Calculated properties

formula  space group  case  method  lattice heat conductivity [W/(m K)]  k_L (no isotope scattering) [W/(m K)]  lattice thermal conductivity κ_L for 100 nm grains [W/(m K)]  phonon thermal diffusivity D_ph [mm²/s]  constant-volume volumetric heat capacity ρc_v [MJ/(m³ K)]  mode-heat-capacity-weighted average anharmonic linewidth as a percentage of frequency
CuPS₃  P4₂/mnm  at T = 300 K  r²SCAN  3.4  3.4  1.7  2.0  1.69  3.2